Computed values

We ran phonons alone in r2SCAN, at 300 K on LiCu2Si (space group Fm-3m, cubic) and found that its electronic mean free path ℓ at T = 300 K from r²SCAN, with any spin–orbit coupling correction included is 18.3 nm and its ρph(300 K) from r2SCAN with any SOC correction is 5.39 uOhm cm.
We ran r2SCAN+rVV10 on LiGaPo2 (space group I-42d, tetragonal) and found that its atomic volume is 32.4 Å³/atom.
When HfTeS (space group P3m1, trigonal) is calculated with DFT (LDA), the shear modulus is 23 GPa and the Young's modulus is 56 GPa.
We ran DFT-r2SCAN on Pd5Ag2Sb (space group I4/mmm, tetragonal) and found that its hyperbolic bandwidth is 0.00 eV, its chroma C* is 3, its color coordinate L* is 82, its CIELAB a* is 1, its CIELAB b* is 3 and its lowest plasma energy Ep over electric-field directions is 4.30 eV.
When Y2S3 (yttrium sulfide) (space group C2/m, monoclinic) is calculated with DFT-r2SCAN, the calculated Eg is 0.90 eV. In experiments on Y2S3 (monoclinic, P21/m), the band gap is 2.58 eV.
When CaZnGe (space group P63/mmc, hexagonal) is calculated with DFT-r2SCAN, the formation energy per atom is -0.60 eV atom⁻¹.
When Mg6GeO8 (space group Fm-3m, cubic) is calculated with HSE06, of the electrons alone, at long wavelengths, the optical anisotropy Δn is 0.000 and the real part of the refractive index is 1.716.
When Zn2TeO5 (space group C2/c) is calculated with HSE06, with r2SCAN's spin-orbit correction, the calculated bandgap of the photodiode absorber is 3.11 eV.
We ran DFT-r2SCAN on the (101) facet of uklonskovite (NaMg(SO4)F·2H2O) and found that its surface energy per unit area is 0.27 J m-2.
We ran DFT-r2SCAN on the (101) facet of LaCoSi3 (space group I4mm, tetragonal) (ISPIN = 1) and found that its surface energy per unit area is 1.43 J m-2.
When Li2GeSe3 (space group Cmc21, orthorhombic) (temperature: 300, mass of: Se, mass: 127.6) is calculated with Boltzmann equation in r2SCAN, with Se's mass set to 127.6, the r2SCAN Boltzmann-transport lattice thermal conductivity κ_lat at 300 K, averaged over x, y and z, with the mass of one element artificially changed is 2.36 W/(m K), the largest principal value of the r2SCAN BTE lattice thermal conductivity tensor at 300 K with the mass of one element artificially altered is 2.73 W/(m K), the lattice thermal conductivity along the least conductive direction at 300 K (BTE, r2SCAN, one element's atomic mass modified) is 2.02 W/(m K), the κL,max/κL,min at 300 K (r²SCAN, BTE, mass of one element modified) is 1.35, the isotopically pure average lattice thermal conductivity at 300 K (r2SCAN, BTE, one element's mass changed) is 2.40 W/(m K) and the mean phonon Γ/ω at 300 K (r2SCAN BTE, atomic mass of one species altered) is 2.70 %.
When AgCuCdSiTe4 (space group I-4, tetragonal) is calculated with DFT-r2SCAN, the shear modulus is 19 GPa and the Young's modulus is 50 GPa.
We ran Boltzmann equation in r2SCAN on θ-Al2O3 (space group C2/m) and found that its ratio of coherence conductivity κc to total lattice thermal conductivity κL at 300 K (BTE with the r2SCAN functional) is 1.15 %, its ratio of maximum to minimum directional lattice thermal conductivity at 300 K from the Boltzmann transport equation with the r2SCAN functional is 1.78, its lowest principal lattice thermal conductivity at 300 K from the phonon Boltzmann equation with r2SCAN force constants is 28.46 W/(m K), its average phonon linewidth-to-frequency ratio at 300 K from the Boltzmann transport equation with r2SCAN is 0.69 % and its r2SCAN direction-averaged lattice thermal conductivity κL at 300 K is 38.2 W/(m K). In experiments on Al2O3 (phase not stated), the thermal conductivity is 0.4 W/(cm K) (ceramic, 99.5% Al2O3).
When Ag2CdGeTe3Se (space group Cm) is calculated with r2SCAN+rVV10, the calculated density is 5.95 g/cm³, the E_compound − E_competing phases is 27 meV/atom and the cohesive energy Ec is 2.95 eV atom⁻¹.
When Ag7Sn (space group Fm-3m, cubic) is calculated with r2SCAN+rVV10, the atomic volume is 17.6 Å³/atom.
When Ba2HgS3 (space group Pnma, orthorhombic) is calculated with DFT-HSE06, the DIBL of the nFET is 59 mV/V, the electron mobility μe in the channel direction is 78.0 cm²/Vs, the POP scattering rate for electrons in the channel is 99.3 per ps and the NMOS subthreshold slope is 71 mV per decade.
We ran DFT-r2SCAN on NiMnFeS4 (space group Imma) and found that its maximum atomic magnetic moment μ_max is 3.54 Bohr magnetons, its volume magnetization μ0M is 0.10 T, its Fermi-level spin polarization magnitude is 97 % and its min(E_non-FM) − EFM is -150 meV per magnetic atom.
When the (100) facet of K2TiTeS2 (space group Cmcm, orthorhombic) is calculated with r2SCAN+rVV10, the surface energy per unit area is 0.34 J m-2.
We ran vdW-DF-cx on InAsSe (space group Pnma) and found that its calculated Eg is 0.56 eV.
When PtIn6Ge2O9 (space group Fm-3m, cubic) is calculated with HSE06 with spin-orbit coupling, on the junction's k-mesh, the calculated energy gap Eg of the crystal forming the junction (spin-orbit interaction included) is 2.48 eV.
When TmBi2O4Cl (space group P4/mmm, tetragonal) is calculated with BSE on r2SCAN, the linear dichroism in O K-edge XAS is 1.06 Mb and the BSE core-exciton binding energy of the first O K-edge peak is -1.5 eV.
When Ca5PN5 (space group Pbcm) (wavelength: 280, thickness: 2000, diameter: 50, bias: 3, gap: HSE06, bands: semilocal) is calculated with a photodiode's simulation (drift-diffusion, with HSE06's gap and AMSET on r2SCAN's bands), the photodiode f_3dB is 1.71 GHz, the QE (λ = 280 nm) is 100 %, the bandwidth-efficiency product is 1.71 GHz and the saturation photocurrent density is 233.7 A/cm².
We ran DFT-r2SCAN on BaY2S4 (space group Pnma, orthorhombic) and found that its calculated density is 4.07 g/cm³, its E_compound − E_competing phases is -74 meV/atom and its cohesive energy Ec is 5.64 eV atom⁻¹. Experiment gives it a density of 4.1 g/cm³ (CaFe2O4 type, pycnometry).
When FeSi-type ZrSb is calculated with r2SCAN+rVV10, the formation energy per atom is -0.84 eV atom⁻¹.